First-principles data

Task: estimate the PBEsol result for Al<sub>2</sub>Ru (Fm-3m).
Answer: volume 16.4 Å3/atom

Q: What does GFN1-xTB (tight binding) give for InGa3N4 (P-4m2) (+2.4% biaxial strain in the (001) plane, other dimensions held) (remark: without LO-TO splitting)?
A: The highest-frequency Γ mode without LO–TO splitting is 461 1/cm.

Q: What does TPSS give for Zn6SeSTe4 (P3)?
A: The m<sub>e</sub>* is 0.13 m0.

Q: What does Tersoff (force field) give for Ge3Si (P-3m1) (+1% biaxial strain in the (11-20) plane)?
A: The lowest optical-branch frequency at the BZ center (negative for an imaginary mode) is 74.10 1/cm.